First-principles data

Crystal & Space group & Case & Theory & Remark & Result \\
\hline
ScFeC₂ & P4/nmm & nickel at the iron position (NiFe), site fraction 1/8 & GAM & doubtful: it includes the strain energy of another functional's geometry & substitution energy -0.54 eV \\
LaPdIn₄Ga₂ & P4/mmm & cadmium at the indium position (CdIn), site fraction 1/16 & r2SCAN+SOC & - & density of states within about 0.4 eV of the Fermi level 0.290 states/eV per atom \\
RuCo2CuAl4 & I4/mmm & - & DFT (PBEsol) & - & formation energy -0.54 eV/atom \\
HfPt2O6 & P-31m & (11-20) surface, 10.4 Å film & DFT (PBEsol) & - & surface energy 1.90 J/m2 \\